Computed values

crystal; space group; system; functional; remark; result
bixbyite indium oxide; Ia-3, #206; Y replacing In, 1 × 10²⁰ cm⁻³ defects in the +2 charge state on C2 indium sites, excluding phonon scattering by free carriers; PBEsol (partly with r²SCAN force constants) + T-matrix and Boltzmann transport; "the same calculation in r2SCAN missed its lab check on dopants that give free carriers; the defect's scattering is probably a little low"; "mean phonon-defect scattering rate from the force-constant change alone (0.5 THz) 0.11 ns⁻¹; mean phonon-defect scattering rate from the force-constant change alone (1 THz) 1.6 ns⁻¹; mean phonon-defect scattering rate from the force-constant change alone (1.5 THz) 8.7 ns⁻¹; mean phonon-defect scattering rate from the force-constant change alone (2 THz) 31 ns⁻¹; mean phonon-defect scattering rate from the force-constant change alone (3 THz) 82 ns⁻¹; mean phonon-defect scattering rate from the force-constant change alone (4 THz) 78 ns⁻¹"
cubic magnesium oxide; Fm-3m, #225; As replacing Mg, charge state q = 0, spin S = 1/2, defect density 1×10²⁰ cm⁻³; r²SCAN + T-matrix and Boltzmann transport; "this method missed its lab check; leaves out scattering by the defect's spin or reorientation"; "mean phonon-defect scattering rate from the force-constant change alone (2 THz) 1.5 ns⁻¹; mean phonon-defect scattering rate from the force-constant change alone (3 THz) 9.2 ns⁻¹; mean phonon-defect scattering rate from the force-constant change alone (4 THz) 38 ns⁻¹; mean phonon-defect scattering rate from the force-constant change alone (6 THz) 120 ns⁻¹; mean phonon-defect scattering rate from the force-constant change alone (8 THz) 120 ns⁻¹; mean phonon-defect scattering rate from the force-constant change alone (12 THz) 160 ns⁻¹"